DFT results

When Mn (I-43m) is measured, the ordered moment is 1.78 μB (α-Mn, for Mn, second of four inequivalent Mn sites). Within DFT (PBEsol), Mn [I-43m, #217] (remark: doubtful) is found to have a total spin magnetic moment of the cell of 1.822 Bohr magnetons and a highest spin moment of any atom of 2.492 Bohr magnetons.

Sn substituting for Al in AgAlSe2 [P-4m2] (1 in 8) was studied in r2SCAN meta-GGA, where its total spin magnetic moment of the cell equals 0.995 Bohr magnetons and its highest spin moment of any atom equals 0.156 Bohr magnetons.

Within AM05, a neutral Cl vacancy in RbCdInCl6 [P312, #149] (27-atom cell) is found to have a total spin magnetic moment of the cell of 1 Bohr magnetons and a highest spin moment of any atom of 0.483 Bohr magnetons.

Within DFT-LDA, Ag2BC11F10 [Cm, #8] (far pair) is found to have a total spin magnetic moment of the cell of 0.000 Bohr magnetons and a highest spin moment of any atom of 0.000 Bohr magnetons.

Within r2SCAN+D3(BJ), a Ga dopant on a Ge site (6-fold site) in SrGe2O5 [C2/c, #15] (1 in 8) is found to have a total spin magnetic moment of the cell of 1 Bohr magnetons and a highest spin moment of any atom of 0.291 Bohr magnetons.

Within DFT (PBEsol), an O dopant on a F site (next to 1 Co and 2 Mg) in MgCoF4 [Cmmm, #65] (under +1% of biaxial strain in the (001) plane ({001} on the underlying tetragonal axes), 12.5% O) is found to have a total spin magnetic moment of the cell of 7 Bohr magnetons.

Within vdW-DF, a Re dopant on a Ti site in rutile (TiO2) (1 in 16) is found to have a total spin magnetic moment of the cell of 3 Bohr magnetons and a highest spin moment of any atom of 1.800 Bohr magnetons.

Within BEEF-vdW, In substituting for Hg in Rb2K2HgP2 [R-3m] (1 in 4) (remark: doubtful) is found to have a total spin magnetic moment of the cell of 0.460 Bohr magnetons and a highest spin moment of any atom of 0.042 Bohr magnetons.

A P dopant on a S site in AgHS [Aem2, #39] (1 in 8) was studied in DFT-LDA (remark: doubtful), where its total spin magnetic moment of the cell equals 0.294 Bohr magnetons and its highest spin moment of any atom equals 0.071 Bohr magnetons.

Within DFT (PBEsol), a Ta dopant on a Np site (next to 4 O and 2 S) in Np4SO3 [Pm-3m, #221] (25% Ta) is found to have a total spin magnetic moment of the cell of 10.69 Bohr magnetons and a highest spin moment of any atom of 3.102 Bohr magnetons.

Within DFT (PBEsol), a Ni dopant on a Sb site in Sb2Se2Te [R-3m, #166] (1 in 26) (remark: doubtful: the moment doesn't fit the electron count, so bands are partly filled on this k-mesh) is found to have a total spin magnetic moment of the cell of 1.47 Bohr magnetons and a highest spin moment of any atom of 0.894 Bohr magnetons.

An Ag dopant on an Al site in rhombohedral BiAlO3 [R3c, #161] (1 in 8) was studied in r2SCAN meta-GGA, where its total spin magnetic moment of the cell equals 2 Bohr magnetons and its highest spin moment of any atom equals 0.794 Bohr magnetons.

A N dopant on a S site in ReSSe [I-4m2, #119] (1 in 8) was studied in DFT (PBEsol) (remark: doubtful), where its total spin magnetic moment of the cell equals 0.300 Bohr magnetons and its highest spin moment of any atom equals 0.041 Bohr magnetons.

An Al dopant on a Pt site in CuAu-I-type PtMn (1 in 16) was studied in r2SCAN meta-GGA, where its total spin magnetic moment of the cell equals 0.000 Bohr magnetons.

Within GAM, Ti substituting for In in CuAu-ordered CuInS2 [P-4m2] (1 in 8) is found to have a total spin magnetic moment of the cell of 1.002 Bohr magnetons and a highest spin moment of any atom of 0.873 Bohr magnetons.

A neutral Ga vacancy (site 1 of 2) in Mg3Ga2Si3N8 [P-4, #81] (32-atom cell) was studied in optPBE-vdW, where its total spin magnetic moment of the cell equals 3 Bohr magnetons and its highest spin moment of any atom equals 0.440 Bohr magnetons.